Simulation summary

- SrScGa2Al2 (P-3m1, #164): r2SCAN electric field gradient Vzz at Sc -0.04 ×10²¹ V/m², scandium electric field gradient (EFG) asymmetry parameter 0.00, absolute value of the nuclear quadrupole coupling constant of scandium 0.231 MHz, highest ν_NQR(Sc) 0.049 MHz, electric field gradient Vzz at Ga 4.93 ×10²¹ V/m², gallium electric field gradient (EFG) asymmetry parameter 0.00